r2SCAN gives cubic Cs2NaAcF6 (Fm-3m) a net magnetization of 0.0 μB/atom.

r2SCAN gives a (210)-oriented orthorhombic NiGe surface (Pnma) (nonmagnetic calculation) a surface energy of 1.4 J m⁻².